DFT results

amorphous SiO2 functionalized with Si-CH3 at 4.1 groups per nm², etch step (*O)3Si(CH3) + H2O(g) → (*O)2Si(CH3)(OH) + *OH (H2O breaking the Si-O back bond), surface Si with pre-reaction bonds to O of 1.61, 1.64 and 1.66 Å and to C of 1.84 Å, of which the 1.66 Å one breaks, lateral cell area 1.45 nm²; r²SCAN+rVV10 (remark: one patch of a glass that a learned potential made; one site of one small amorphous model); Si-O distance at the transition state (a bond that the reaction forms): 1.87 Å; O-H distance at the transition state (a bond that the reaction forms): 1.20 Å; scissile O–H bond length in the transition structure: 1.18 Å; scissile Si–O bond length in the transition structure: 2.07 Å; ν_imag(TS) (lower bound): 660 1/cm
Si(100)-(2×1):H with one H on each dimer atom, etch step (*Si)2Si(OH)2 + H2O(g) → (*Si)Si(OH)3 + *SiH (H2O breaking the Si-Si back bond; once the site has reacted with 1 H2O), lateral cell area of 1.18 nm²; r²SCAN+rVV10; silicon-oxygen distance in the transition-state geometry, for the bond that forms: 1.82 Å; silicon-hydrogen distance in the transition-state geometry, for the bond that forms: 2.29 Å; r(O-H) at the TS, bond broken: 0.98 Å; r‡(Si-Si), bond cleaved in the reaction: 3.15 Å; lower bound on ν‡, the imaginary frequency at the saddle point: 103 1/cm
OH/H-terminated Si0.5Ge0.5(100) (OH on Si and H on Ge in each dimer, alternating sides of the row), etch step (*Ge)(*GeH)(*Si)Si(OH) + H2O(g) → (*Ge)(*Si)Si(OH)2 + *GeH2 (H2O breaking the Si-Ge dimer bond), reactant geometry at Si: r(Si–O) = 1.66, r(Si–Si) = 2.36, r(Si–Ge) = 2.40 and 2.46 Å, scissile bond 2.46 Å, A_cell = 1.22 nm²; r²SCAN+rVV10 (remark: one random arrangement of the alloy); Si-O distance at the transition state (a bond that the reaction forms): 1.88 Å; Ge-H distance at the transition state (a bond that the reaction forms): 2.35 Å; scissile O–H bond length in the transition structure: 0.99 Å; scissile Si–Ge bond length in the transition structure: 3.10 Å